Calculated properties

near-interfacial O_i defect in an a-ZrO2/a-Al2O3 stack, d = 0.9 Å from interface 1 into a-Al2O3, first shell: 2 Al / 1 Zr (charge +2), 3 Al (charge -2); HSE06 (remark: one site in one model; the defect moves or rebonds away from this site; this method missed its lab check; includes rebonding); total mass-weighted displacement, +2/0: 7.1 amu^½ Å
interstitial H near the interface of HfO2 on Ga-terminated GaAs(001), 2.5 Å into the GaAs from interface 2, the lower cation-terminated (001) face of GaAs against HfO2, bonded to 1 As at charge +1, bonded to 1 Ga at charge -1; HSE06 (remark: one site in one model; this method missed its lab check; includes rebonding); total mass-weighted displacement, +1/-1: 13.0 amu^½ Å
CuAu-I ordered In0.5Ga0.5As, Rh at the Ga position, spin magnetic moments of 1 and 2 μB in charge states +1 and 0, respectively; HSE06 (remark: the spin is unsure); offset ΔQ of the potential energy curve minima for charge states +1 and 0: 2.81 amu^½ Å; maximum atomic displacement between charge states +1 and 0: 0.12 Å
ordered Hf0.5Zr0.5O2 [Pc], La–vacancy defect pair (La(Zr)–V(O)), 1Hf+2Zr-coordinated O site (mean 2.11 Å), net spin polarization 1 μB in the -2 charge state and 0 μB in the -3 charge state; HISS (remark: one charge is never the lowest (negative U)); offset ΔQ of the potential energy curve minima for charge states -2 and -3: 2.65 amu^½ Å; maximum atomic displacement between charge states -2 and -3: 0.16 Å
wurtzite GaN, Ge–vacancy defect pair (Ge(Ga)–V(Ga)), spin magnetic moments of 1 and 0 μB in charge states -1 and -2, respectively; r²SCAN; offset ΔQ of the potential energy curve minima for charge states -1 and -2: 1.41 amu^½ Å; maximum atomic displacement between charge states -1 and -2: 0.08 Å
alpha-Al2O3 [R-3c], Ni interstitial, spin magnetic moments of 1 and 0 μB in charge states +1 and 0, respectively; HSE06; offset ΔQ of the potential energy curve minima for charge states +1 and 0: 6.51 amu^½ Å; maximum atomic displacement between charge states +1 and 0: 0.78 Å
4H-SiC, Be–Cl defect pair (Be(Si)–Cl(C)), C on h and Si on k, m = 0 μB at charge +1, m = 1 μB at charge 0, q = +1 in a metastable configuration; DD-r²SCAN; offset ΔQ of the potential energy curve minima for charge states +1 and 0: 1.52 amu^½ Å; maximum atomic displacement between charge states +1 and 0: 0.26 Å
monoclinic ZrO2 [P2_1/c], Y at the Zr position, spin magnetic moments of 1 and 0 μB in charge states 0 and -1, respectively; HSE06 (remark: the same atoms are lower as another defect); offset ΔQ of the potential energy curve minima for charge states 0 and -1: 2.64 amu^½ Å; maximum atomic displacement between charge states 0 and -1: 0.17 Å
beta-Si3N4, vacancy–H defect pair (V(Si)–H(i)), spin magnetic moments of 1 and 0 μB in charge states -2 and -3, respectively; HISS (remark: one charge is never the lowest (negative U)); offset ΔQ of the potential energy curve minima for charge states -2 and -3: 1.28 amu^½ Å; maximum atomic displacement between charge states -2 and -3: 0.13 Å
rutile GeO2, Ru at the Ge position, spin magnetic moments of 2 and 1 μB in charge states 0 and -1, respectively; r²SCAN; offset ΔQ of the potential energy curve minima for charge states 0 and -1: 0.77 amu^½ Å; maximum atomic displacement between charge states 0 and -1: 0.04 Å
substitutional indium (In_Hf) near the interface in an amorphous HfO2-on-InGaZn4O7 stack, both layers amorphous, z = 2.6 Å into a-HfO2 (z = 0 at interface 1), bonding neighbors: 7 O; HSE06 (remark: one site in one model; a metastable level; involves a charge at which the stack's own anions bond to each other; this method missed its lab check; includes rebonding); total mass-weighted displacement, +1/0: 6.5 amu^½ Å
diamond (C), W at a substitutional site, spin magnetic moments of 0 and 1 μB in charge states -2 and -3, respectively; HISS (remark: an unsure charge correction); offset ΔQ of the potential energy curve minima for charge states -2 and -3: 1.90 amu^½ Å; maximum atomic displacement between charge states -2 and -3: 0.13 Å
bixbyite In2O3, Tc at the In position, In site with 6 O ligands, mean bond length 2.19 Å, net spin moment 2 μB when the charge is +2 and 3 μB when it is +1, metastable geometry at charge +1; DD-r²SCAN; offset ΔQ of the potential energy curve minima for charge states +2 and +1: 2.32 amu^½ Å; maximum atomic displacement between charge states +2 and +1: 0.18 Å
HfO2 [Pca2_1], C at the O position, O site with 4 Hf ligands, mean bond length 2.18 Å, net spin moment 0 μB when the charge is +6 and 1 μB when it is +5, metastable geometry at charge +6; HISS (remark: it has rearranged away from the named sites; one charge is never the lowest (negative U); an unsure charge correction; a lower structure may be missing); offset ΔQ of the potential energy curve minima for charge states +6 and +5: 3.12 amu^½ Å; maximum atomic displacement between charge states +6 and +5: 0.28 Å
sphalerite (ZnS), P at the S position, spin magnetic moments of 0 and 1 μB in charge states +1 and 0, respectively; DD-r²SCAN; offset ΔQ of the potential energy curve minima for charge states +1 and 0: 10.21 amu^½ Å; maximum atomic displacement between charge states +1 and 0: 0.84 Å
fluorite CaF2, La at the Ca position, μ_tot(q = 0) = 1 μB, μ_tot(q = -1) = 0 μB, q = -1 in a metastable atomic configuration; DD-r²SCAN; offset ΔQ of the potential energy curve minima for charge states 0 and -1: 2.36 amu^½ Å; maximum atomic displacement between charge states 0 and -1: 0.12 Å
h-BN [P63/mmc], C on B's site, net spin 1 μB at charge 0 and 0 μB at charge -1; DD-r²SCAN; offset ΔQ of the potential energy curve minima for charge states 0 and -1: 1.66 amu^½ Å; maximum atomic displacement between charge states 0 and -1: 0.33 Å
beta-Ga2O3, Li–vacancy defect pair (Li(Ga)–V(O)), 3 Ga around the O site (mean 1.91 Å) and 6 O around the Ga site (mean 2.00 Å), M = 1 μ_B for charge -1, 0 μ_B for charge -2, charge -2 in its metastable form; DD-r²SCAN (remark: one charge is never the lowest (negative U)); offset ΔQ of the potential energy curve minima for charge states -1 and -2: 6.04 amu^½ Å; maximum atomic displacement between charge states -1 and -2: 0.62 Å
near-interfacial O_i defect in an a-HfO2/a-Al2O3 stack, 1.5 Å from interface 1 in a-Al2O3, bonded to 2 O for q = +2 and to 2 Al + 1 Hf for q = -2; HSE06 (remark: one site in one model; not converged with the cell's size; this method missed its lab check; includes rebonding); total mass-weighted displacement, 0/-2: 16.1 amu^½ Å
interstitial O near the interface of Al2O3 on cation-terminated In0.5Ga0.5As(001), 9.0 Å into the In0.5Ga0.5As from interface 2, the lower cation-terminated (001) face of In0.5Ga0.5As against Al2O3, bonded to 1 As + 1 Ga at charge 0, bonded to 2 Ga + 2 In at charge -2; HSE06 (remark: one site in one model; one charge is only metastable; its depth differs with its charge; this method missed its lab check; includes rebonding); total mass-weighted displacement, 0/-2: 17.2 amu^½ Å
diamond cubic Si [Fd-3m], Al on Si's site next to B on Si's site, net spin 0 μB at charge 0 and 1 μB at charge -1; HSE06; offset ΔQ of the potential energy curve minima for charge states 0 and -1: 0.84 amu^½ Å; maximum atomic displacement between charge states 0 and -1: 0.11 Å
periclase (MgO), Nb at the Mg position, spin magnetic moments of 1 and 2 μB in charge states +2 and +1, respectively; HISS; offset ΔQ of the potential energy curve minima for charge states +2 and +1: 1.10 amu^½ Å; maximum atomic displacement between charge states +2 and +1: 0.12 Å
wurtzite AlN [P63mc], Na on Al's site, net spin 2 μB at charge 0 and 1 μB at charge -1, in a metastable form at charge -1; r²SCAN; offset ΔQ of the potential energy curve minima for charge states 0 and -1: 0.94 amu^½ Å; maximum atomic displacement between charge states 0 and -1: 0.09 Å
rutile SnO2 [P4_2/mnm], C at the O position, μ_tot(q = +5) = 1 μB, μ_tot(q = +4) = 0 μB, q = +4 in a metastable atomic configuration; DD-r²SCAN (remark: it has rearranged away from the named sites; one charge is never the lowest (negative U); the same atoms are lower as another defect; an unsure charge correction); offset ΔQ of the potential energy curve minima for charge states +5 and +4: 4.43 amu^½ Å; maximum atomic displacement between charge states +5 and +4: 0.28 Å
α-quartz SiO2 [P3221], P on Si's site next to interstitial H, net spin 1 μB at charge -1 and 0 μB at charge -2, in a metastable form at charge -2; DD-r²SCAN (remark: one charge is never the lowest (negative U); the pair isn't bound at some charges); offset ΔQ of the potential energy curve minima for charge states -1 and -2: 6.72 amu^½ Å; maximum atomic displacement between charge states -1 and -2: 0.85 Å
zinc-blende CdTe [F-43m], Ge at the Cd position, spin magnetic moments of 1 and 0 μB in charge states +1 and 0, respectively; HSE06; offset ΔQ of the potential energy curve minima for charge states +1 and 0: 3.76 amu^½ Å; maximum atomic displacement between charge states +1 and 0: 0.13 Å
2H-MoS2 [P63/mmc], interstitial H, net spin 0 μB at charge +1 and 1 μB at charge 0; r²SCAN; offset ΔQ of the potential energy curve minima for charge states +1 and 0: 2.06 amu^½ Å; maximum atomic displacement between charge states +1 and 0: 1.09 Å
near-interfacial O_i defect in an a-Al2O3/a-InGaZn4O7 stack, 0.1 Å from interface 1 in a-Al2O3, bonded to 2 O for q = +2 and to 2 Al + 3 Zn for q = -2; HSE06 (remark: one site in one model; a metastable level; the defect moves or rebonds away from this site; not converged with the cell's size; this method missed its lab check; includes rebonding); total mass-weighted displacement, 0/-1: 8.6 amu^½ Å
O_i near the a-Al2O3/bixbyite In2O3(001) interface, 2.7 Å into the amorphous Al2O3 from interface 2, bonded to 1 Al + 1 In + 1 O at charge +2, bonded to 3 Al at charge -2; HSE06 (remark: one site in one model; one charge is only metastable; the defect moves or rebonds away from this site; not converged with the cell's size; its depth differs with its charge; this method missed its lab check; includes rebonding); total mass-weighted displacement, 0/-2: 8.7 amu^½ Å
interstitial O near the interfaces of Hf0.5Zr0.5O2 over SiO2 on Si(001), d = 0.1 Å into Si, interface 4, lower Si (001)/SiO2, q = 0: bonded to 2 Si, q = -2: bonded to 2 Si; HSE06 (remark: one site in one model; one charge is only metastable; the defect moves or rebonds away from this site; not converged with the cell's size; its depth differs with its charge; this method missed its lab check; includes rebonding); total mass-weighted displacement, -1/-2: 21.8 amu^½ Å
interstitial hydrogen near the SiO2/Ge(001) heterointerface, bonded to 2 Ge (charge +1) or 1 Ge (charge -1), 7.2 Å into Ge from interface 2; HSE06 (remark: one site in one model; this method missed its lab check; includes rebonding); total mass-weighted displacement, +1/-1: 9.0 amu^½ Å
cubic Y2O3 [Ia-3], Co on Y's site, on the Y site with 6 O neighbours at a mean 2.28 Å, net spin 6 μB at charge +2 and 5 μB at charge +1, in a metastable form at charge +1; HISS (remark: the same atoms are lower as another defect; the spin is unsure); offset ΔQ of the potential energy curve minima for charge states +2 and +1: 2.76 amu^½ Å; maximum atomic displacement between charge states +2 and +1: 0.16 Å